Computed values

Within r2SCAN meta-GGA, In<sub>3</sub>SbP<sub>2</sub> (I-4m2) (remark: doubtful: the cell and its end members may not have kept one structure) is found to have a mixing enthalpy with respect to F-43m InSb and F-43m InP of 45.95 meV/atom.

Al<sub>2</sub>PAs (R3m) was studied in PW91, where its electron effective mass equals 0.32 m_0.

PbSi<sub>2</sub>Ge<sub>3</sub> (I-4m2) was studied in DFT (PBE) (remark: doubtful), where its density of states within about 0.2 eV of the Fermi energy equals 0.073 states/eV per atom.

A Pb dopant on a Sb site (PbSb) (next to 3 Co and 1 Ni) in Mn<sub>2</sub>CoNiSb<sub>2</sub> (R3m) (1-in-8 replacement) was studied in DFT (PBEsol), where its lattice parameter a equals 4.083 angstrom, its c lattice constant equals 20.06 angstrom, its avg. dopant–NN distance (4 neighbors) equals 2.579 angstrom and its change in cell volume per atom equals 0.660 %.